DFT results

1. slab model of the tetragonal ZrO2 (101) surface (P42/nmc, free-standing, 6 cation layers), indexed with a = 3.6 Å, b = 3.6 Å, c = 5.2 Å, no adsorbates, Be-doped in the first cation layer, 1 Be on Zr sites and 1 O vacancy per 45 Å² cell: r2SCAN+rVV10 (remark: this method missed its lab check; the doped film is only metastable with the dopants in the middle) E_seg(Be) vs. slab center, negative means segregation is favored -1.562 eV per Be